{"compound": "bare (001) surface of monoclinic HfO2", "system": "surface Hf atom (bonded to 6 O; 0.8 Å below the adsorbate-free surface's top heavy atom) beside intact adsorbed Si2H6, coverage 0.95 per nm²", "method": "r²SCAN+rVV10", "remark": "the surface is metastable, as it has a lower form; at best metastable, as a reacted form is lower; a bond of the surface opens", "length of the shortest hafnium–oxygen bond [Å]": 2.04, "longest Hf–O bond [Å]": 2.22}